First-principles data

Q: What does ωB97M-V/SMD//B3LYP-D4 give for Sn–O bond cleavage in Sn(OH)3-OSn(OH)3 (a cluster model of SnO2) by F⁻ in aqueous solution (2 further explicit waters, etchant at 1 mol/L, a path on which the metal first binds the new group) (remark: this method missed its lab check; the metal has fewer neighbors than in many solids, so may react far more easily than its film; the metal may hold too few waters; ωB97M-V's barriers on metals are below measured ones; forms with a further bridge, which can be much lower, were left out)?
A: The Gibbs free energy barrier at 25 °C (largest rise from the reactants or any preceding minimum) is 44.8 kJ/mol and the decadic logarithm of the Eyring–Polanyi rate per bond in s⁻¹ at 25 °C with etchant at 1 mol dm⁻³ is 4.9.

Q: What does ωB97M-V//ωB97X-D3(BJ) give for the gas-phase dissociation Se(SiH3)2⁻ → Se(SiH3) + SiH3⁻ (remark: not checked against measurements; the ion is at best metastable)?
A: The 0 K dissociation energy is 1.78 eV.

Task: estimate the ωB97M-V/C-PCM//B3LYP-D4 result for the aqueous cleavage of the Si-C bond of Si(OH)3-CH(SiH3)2 (a cluster model of SiC or SiCO) by water (3 further explicit waters, in pure water, associative path) (remark: this method missed its lab check).
Answer: G(reactant complex) − G(separated reactants) at 25 °C 9.3 kJ/mol, Gibbs free energy change for forming the intermediate adduct from the separated reactants at 25 °C 116.9 kJ/mol, G(TS2) − ΣG(isolated reactants) for Si–C breaking with 3 H transfers at 25 °C 166.2 kJ/mol and ΔG of the product complex vs. separated reactants (25 °C) -59.9 kJ/mol

Q: What does r2SCAN+rVV10 give for pyrrole adsorbed on bare Ge(100), with buckled dimers (p(2×2)) (coverage 0.78 per nm², intact)?
A: The sum of the net atomic Bader charges over the adsorbate is 0.16 e and the adsorption-induced vacuum level shift is -0.60 eV.

Q: What does rev-vdW-DF2 give for the reaction Ru(C2H5)Cp(CO)2* + O* → Ru(C2H5)Cp(CO)* + CO2* on Ru(0001) precovered with 5.0 O per nm² (1.59 nm² cell) (remark: the barrier may be too low, as DFT didn't follow the whole path; DFT didn't follow the whole path)?
A: The Ru–C distance in the transition state, breaking bond is 2.01 angstrom, the carbon-oxygen distance in the activated complex (bond being formed) is 1.70 angstrom, the magnitude of the imaginary vibrational wavenumber at the saddle point, slab kept rigid is 449 cm^-1, the Bader charge on the adsorbate in the transition state (net) is -1.21 e and the ZPE correction to Ea,fwd is -0.01 eV.

Task: estimate the scalar-relativistic Hartree-Fock result for an isolated pair of neutral Cr and In atoms (lowest electronic state found, spin-unrestricted) (remark: unlike r2SCAN's).
Answer: number of spin-up minus spin-down electrons with the atoms 0.25 Å apart 3, number of spin-up minus spin-down electrons with the atoms 0.3 Å apart 1, number of spin-up minus spin-down electrons with the atoms 0.7 Å apart 3, number of spin-up minus spin-down electrons with the atoms 0.8 Å apart 3, number of spin-up minus spin-down electrons with the atoms 0.9 Å apart 3 and number of spin-up minus spin-down electrons with the atoms 1.1 Å apart 7

Task: estimate the HISS result for a substitutional fluorine impurity (F_O) in amorphous In-Ga-Zn-O of composition In:Ga:Zn = 5:1:6 (at an O site originally bonded to In at 1.99 Å, In at 2.19 Å, In at 2.20 Å, In at 2.24 Å, Fermi level at the conduction band minimum, against ½F2 and ½O2) (remark: a learned potential made the glass; not checked against measurements; one site in one model).
Answer: defect formation energy E^f[X^q] for q = +1 -0.43 eV and defect formation energy E^f[X^q] for q = -1 0.07 eV

Task: estimate the r2SCAN+rVV10 result for monoclinic (P21/c) HfO2 with Al on 12.5% of the cation sites and Nb on 12.5% of the cation sites (stress-free, one quasi-random Hf24Al4Nb4O64 cell).
Answer: mean Bader charge on Al atoms 2.60 e, mean Bader charge on Hf atoms 2.72 e, mean Bader charge on Nb atoms 2.88 e and mean Bader charge on O atoms -1.36 e

Q: What does PBEsol ΔSCF on r2SCAN+rVV10 geometries give for a surface Ti atom (bonded to 5 N, and to Cl of the adsorbate; 0.1 Å below the adsorbate-free surface's top heavy atom; one of 3 alike) beside intact adsorbed Si(nPr)Cl3 on clean TiN(100) (coverage 0.86 per nm²) (remark: its lab check passed, but had no case like this; at best metastable, as a reacted form is lower; a bond of the surface opens)?
A: The Ti 2p3/2 binding energy shift relative to the substrate peak is 0.06 eV.

Q: What does transition-state theory on r2SCAN+rVV10 give for the etch step (*Si)2(*SiF)Si• + HCl(g) → (*Si)2(*SiF)SiCl + H(g) (the dangling bond taking Cl from HCl) on (2×1) Si(100) with one fluorine atom chemisorbed on each atom of the surface dimers (1.18 nm² cell) (remark: this method missed its lab check on barriers; semilocal DFT tends to lower or remove radicals' barriers)?
A: The log base 10 of the number of barrier crossings per second per open site from the gas at 25 °C and 1 Torr is -4.3, the log base 10 of the number of barrier crossings per second per open site from the gas at 250 °C and 1 Torr is -0.7, the log base 10 of the number of barrier crossings per second per open site from the gas at 600 °C and 1 Torr is 1.5, the log10(k/s⁻¹) for barrier crossing from the adsorbed state at 25 °C is 0.7, the log10(k/s⁻¹) for barrier crossing from the adsorbed state at 250 °C is 6.2 and the log10(k/s⁻¹) for barrier crossing from the adsorbed state at 600 °C is 9.2.

Q: What does PBEsol give for antisite mixing between the sublattices of TaSi2 (tantalum disilicide) (space group P6222) (long-range order parameter 0.76, where 1 is ordered and 0 random)?
A: The typical nearest-neighbor distance d(Ta–Ta) is 2.96 angstrom, the typical nearest-neighbor distance from Ta to Si is 2.59 angstrom and the typical nearest-neighbor distance d(Si–Si) is 2.53 angstrom.

Task: estimate the r2SCAN+rVV10 result for Ti adatom on free-standing monolayer 2H-MoS2 (remark: not checked against measurements).
Answer: neutral formation energy referenced to hcp Ti 1.81 eV

Q: What does r2SCAN-D4//ωB97X-D3(BJ) give for dissociative electron ionisation of an isolated MoCl2Br molecule giving neutral MoCl2, Br⁺ and 2 outgoing electrons (remark: not checked against measurements)?
A: The thermochemical threshold Eth(0 K) is 15.27 eV.

Q: What does LDA give for Sc-doped rocksalt GaN with 33.3% of the cation sites substituted (stress-free, one quasi-random Ga32Sc16N48 cell) (remark: the same calculation in r2SCAN+rVV10 missed its lab check)?
A: The energy referenced to the wurtzite polymorph is 331.6 meV per formula unit.

Task: estimate the PBEsol result for Sc-doped wurtzite GaN (41.7% of cations replaced), dopants in full columns along [0001] (stress-free, Ga28Sc20N48 cell) (remark: not checked against measurements).
Answer: ε⊥(0) relative to c at fixed strain 11.53 and κ33 (static, fixed strain) 14.23

Task: estimate the HSE06 on r2SCAN geometries result for a Zn atom (bonded to 4 O; to 5 O without the defect; 2.14 Å from the defect) at an O vacancy (charge +2; the missing O was bonded to 2 In and 1 Zn; nearest metals Zn at 2.1 Å, In at 2.2 Å, In at 2.4 Å, Ga at 3.1 Å and Ga at 3.4 Å) in InGaZnO4 with an amorphous structure (remark: such values missed their lab check; a learned potential made the glass; the sign means little, as η is near 1).
Answer: ⁶⁷Zn quadrupole coupling C_Q (eQV_zz/h) -21.7 MHz

Task: estimate the LAK result for Zr5NiSb3 (space group P63/mcm) (r2SCAN structure).
Answer: G/A (ballistic) across (0001) 0.585 ×10¹⁵ S/m², G/A (ballistic) across (10-10) 0.272 ×10¹⁵ S/m², G/A (ballistic) across (11-20) 0.273 ×10¹⁵ S/m² and G/A (ballistic) across (10-11) 0.501 ×10¹⁵ S/m²

Q: What does optB88-vdW//rev-vdW-DF2 give for the reaction CHCHCHCHCHC* → CHCHCCHCHC* + H* on Si-terminated C49-TiSi2(021) (axes a < c < b) (remark: not checked against measurements; the surface itself rearranges)?
A: The reaction energy for separately adsorbed reactants and products is -0.60 eV.

Q: What does r2SCAN give for the inclusion of four hexagonally stacked layers on (111) in BN (space group F-43m) (both faces together, repeated every 52 Å) (remark: not checked against measurements)?
A: The calculated bandgap of the fault-free crystal is 4.996 eV.

Q: What does detailed balance with unit sticking on RPBE//rev-vdW-DF2 give for CH3CCH adsorbed on N-terminated ε-TaN(10-11) (remark: the same calculation in rev-vdW-DF2 missed its lab check on binding energies)?
A: The log10 of the rate constant for desorption in s⁻¹ at 200 °C is -7.9, the log10 of the rate constant for desorption in s⁻¹ at 300 °C is -3.4 and the log10 of the rate constant for desorption in s⁻¹ at 400 °C is -0.3.

Task: estimate the rev-vdW-DF2 on r2SCAN+rVV10 geometries result for single Co atom on S-deficient freestanding monolayer GaS, one S atom removed from the top surface (remark: not checked against measurements; leaving the opening costs more).
Answer: barrier to cross the sheet from its most stable binding site 2.99 eV

Q: What does harmonic transition-state theory on r2SCAN+rVV10//rev-vdW-DF2 give for the reaction CH3C* → CH2C* + H* on Mo/N-terminated β-Mo2N(001) (remark: the same calculation in rev-vdW-DF2 missed its lab check on barriers)?
A: The log10(k1/s⁻¹), forward step, T = 200 °C is 9.9, the log10(k1/s⁻¹), forward step, T = 300 °C is 10.5, the log10(k1/s⁻¹), forward step, T = 400 °C is 10.9 and the log10(k_rev/s⁻¹) at 300 °C, per site at unit coverages is 7.6.

Task: estimate the r2SCAN result for C replacing O neighboring H in an interstitial position (C_{O}–H_{i}) in bixbyite indium oxide (charge +1, C1 symmetry, local vibrational mode: the 4th highest of 6, mainly a stretch of O-C) (remark: its lab check passed, but had no case like this).
Answer: harmonic frequency 816 cm^-1, harmonic LVM frequency (defect carbon as ¹³C instead of ¹²C) 801 cm^-1 and ω_harm (¹⁶O→¹⁸O, one O at 1.49 Å from defect C) 794 cm^-1

Task: estimate the ωB97M-V//ωB97X-D3(BJ) result for gaseous BCl(PH3) (name: chloro(phosphine)boron).
Answer: contribution of boron 2p atomic orbitals to the molecular orbital holding the excess electron in the rearranged anion 61 %, contribution of chlorine 3p atomic orbitals to the molecular orbital holding the excess electron in the rearranged anion 8 %, contribution of phosphorus 3p atomic orbitals to the molecular orbital holding the excess electron in the rearranged anion 8 %, contribution of boron 2s atomic orbitals to the molecular orbital holding the excess electron in the rearranged anion 7 %, excess-electron MO character beyond the occupied free-atom AO shells in the rearranged anion 12 % and √⟨r²⟩ for the orbital holding the added electron in the rearranged anion 2.0 angstrom

Task: estimate the r2SCAN+rVV10 result for a Si atom (in SiH2; bonded to 2 H, and to O of the surface) of the adsorbed product of the step O-SiH2(NEt2)* + H → O-SiH2* + HNEt2 (earlier: SiH2(NEt2)2 binds at O-H and loses NEt2 as HNEt2) on α-cristobalite SiO2(101) slab with single (Q3) silanols at a coverage of 4.9 nm⁻² (coverage 0.61 per nm²) (remark: the product may have lower forms).
Answer: minimum bond distance r_min(Si–H) 1.48 angstrom, maximum Si–H bond length 1.49 angstrom, distance from adsorbate Si to the bonded surface O atom 1.63 angstrom and height along the surface normal, measured from the adsorbate-free slab's topmost heavy atom 1.4 angstrom

Q: What does LAK on r2SCAN geometries give for an O vacancy holding one H (charge 0; as H on metal; the missing O was bonded to 1 In and 3 Zn; nearest metals Zn at 1.9 Å, Zn at 2.2 Å, In at 2.2 Å, Zn at 2.4 Å and Zn at 3.2 Å) in amorphous 2:1:3 indium-gallium-zinc oxide (remark: not checked against measurements; a learned potential made the glass; it may ionize in a larger cell; this form is never the stable one in HSE06)?
A: The second-moment width √M2 of the full In, Ga and H ESR hyperfine envelope is 67.2 mT, the overall ESR hyperfine broadening from In, Ga and H nuclei (standard deviation σ, single dominant nucleus excluded) is 17.8 mT and the spin PR (fraction of the ~160-atom supercell) is 0.048.

Task: estimate the r2SCAN with semicore states result for an O atom (bonded to 2 In and 2 Zn at 2.01 to 2.25 Å) in amorphous 3:1:1 indium-gallium-zinc oxide (defect-free, quenched sample 4) (remark: such values missed their lab check; a learned potential made the glass).
Answer: NQCC C_Q for ¹⁷O 3.93 MHz

Task: estimate the r2SCAN result for an O atom (bonded to 2 Ga and 1 Zn; 2.32 Å from the defect) at interstitial H (charge -1; as a hydroxyl; nearest metals In at 2.7 Å, In at 2.8 Å, In at 2.8 Å, Ga at 2.9 Å and Zn at 3.3 Å) in amorphous 3:1:2 indium-gallium-zinc oxide (remark: such values missed their lab check; a learned potential made the glass; it may ionize in a larger cell; metals trap two of the electrons, and in HSE06 such forms are almost never as stable as charge +1).
Answer: NQCC C_Q for ¹⁷O 4.63 MHz and EFG asymmetry parameter η 0.65

Q: What does transition-state theory on rev-vdW-DF2//r2SCAN+rVV10 give for the etch step *Al + *OH + HBr(g) → *Al-Br + H2O(g) (HBr turning OH into H2O) on AlN(0001) surface with three quarters of its outermost Al atoms capped by OH and the remainder by H2O (1.00 nm² cell) (remark: not checked against measurements; a higher saddle may lie on the way; other bonds change too; the polar slab has an unscreened field; the products lie above the transition state; the saddle covers only a later part of the step; the saddle may be that of another motion; the surface is metastable, as it has a lower form)?
A: The log base 10 of the number of barrier crossings per second per open site from the gas at 250 °C and 1 Torr is 4.4, the log base 10 of the number of barrier crossings per second per open site from the gas at 600 °C and 1 Torr is 3.1, the log₁₀ k at 25 °C (barrier crossing from the start of the path, k in s⁻¹) is 6.2, the log₁₀ k at 250 °C (barrier crossing from the start of the path, k in s⁻¹) is 8.8 and the log₁₀ k at 600 °C (barrier crossing from the start of the path, k in s⁻¹) is 10.1.

Task: estimate the optB88-vdW//r2SCAN+rVV10 result for HfCl4 adsorbed on a full inhibitor layer of acetic acid (bound by AcOH → C2H3O2* + ½ H2; 6.8 per nm²), less one molecule per cell, on bare Co(0001) surface (1.47 nm² cell) (remark: not checked against measurements; the inhibitors move aside, over an unknown barrier).
Answer: molecular E_ads, negative for exothermic adsorption -2.40 eV

Q: What does PBEsol give for wurtzite GaN doped with 16.7% Sc on the cation sites ((0001) film at 0% biaxial strain, one quasi-random Ga40Sc8N48 cell, uniform polarization reversal through the layered hexagonal structure) (remark: the same calculation in r2SCAN+rVV10 missed its lab check; real films switch at far lower fields)?
A: The intrinsic coercive field from the maximum slope of the switching path, forward is 33.3 MV/cm and the intrinsic coercive field from max. dE/dP along the path, backward switching is 33.6 MV/cm.

Q: What does r2SCAN give for Sn_In at the (10-10) IDB* inversion domain boundary in InN (indium nitride) (space group P63mc) (charge +1) (remark: not checked against measurements)?
A: The ΔE_seg (site adjacent to the fault plane, nearest position, negative = segregation favored) is 0.034 eV and the ΔE_seg (most favorable site near the fault, negative = segregation favored) is -0.095 eV.